wurtzite ZnO with Na on 4.17% of the cation sites and Y on 4.17% of the cation sites, stress-free, one quasi-random Zn44Na2Y2O48 cell by r2SCAN+rVV10 (remark: not checked against measurements) -> static dielectric tensor component ε11 = ε22 at constant strain (3 ∥ c) 8.67, low-frequency dielectric constant for E ∥ c, clamped cell 10.11
wurtzite GaN with Zn on 4.17% of the cation sites and Si on 4.17% of the cation sites, stress-free, one quasi-random Ga44Zn2Si2N48 cell by DFT-LDA (remark: not checked against measurements) -> static dielectric tensor component ε11 = ε22 at constant strain (3 ∥ c) 9.80, low-frequency dielectric constant for E ∥ c, clamped cell 10.78
wz-GaN:Ca,Zr with 4.17% Ca and 4.17% Zr as percentages of all cation sites, stress-free, one quasi-random Ga44Ca2Zr2N48 cell by r2SCAN meta-GGA (remark: not checked against measurements) -> static dielectric tensor component ε11 = ε22 at constant strain (3 ∥ c) 10.07, low-frequency dielectric constant for E ∥ c, clamped cell 11.53
wz-GaN:Mg,Hf with 8.33% Mg and 8.33% Hf as percentages of all cation sites, (0001) film at -2% biaxial strain, one quasi-random Ga40Mg4Hf4N48 cell by DFT-LDA (remark: not checked against measurements) -> static dielectric tensor component ε11 = ε22 at constant strain (3 ∥ c) 9.70, low-frequency dielectric constant for E ∥ c, clamped cell 11.54
AlN (wurtzite), Lu content 16.7% of cation sites, (0001) film at -2% biaxial strain, one quasi-random Al40Lu8N48 cell by r2SCAN meta-GGA (remark: not checked against measurements) -> static dielectric tensor component ε11 = ε22 at constant strain (3 ∥ c) 8.39, low-frequency dielectric constant for E ∥ c, clamped cell 10.09
wz-AlN:Zn,V with 8.33% Zn and 4.17% V as percentages of all cation sites, stress-free, one quasi-random Al42Zn4V2N48 cell by HSE06 hybrid DFT -> static dielectric tensor component ε11 = ε22 at constant strain (3 ∥ c) 8.61, low-frequency dielectric constant for E ∥ c, clamped cell 10.19
GaN (wurtzite), Sc content 41.7% of cation sites, (0001) film at +3% biaxial strain, one quasi-random Ga28Sc20N48 cell by DFT-LDA (remark: not checked against measurements) -> static dielectric tensor component ε11 = ε22 at constant strain (3 ∥ c) 11.95, low-frequency dielectric constant for E ∥ c, clamped cell 18.75
wz-GaN:Mg,Si with 16.7% Mg and 16.7% Si as percentages of all cation sites, (0001) film at +2% biaxial strain, one quasi-random Ga32Mg8Si8N48 cell by r2SCAN+rVV10 (remark: not checked against measurements) -> static dielectric tensor component ε11 = ε22 at constant strain (3 ∥ c) 10.21, low-frequency dielectric constant for E ∥ c, clamped cell 10.72